DFT results

crystal	space group	system	method	surface energy σ [J/m^2]
GeSiN2O(0 1 0) surface	#8	9.0 Å slab	GGA-PBE	1.75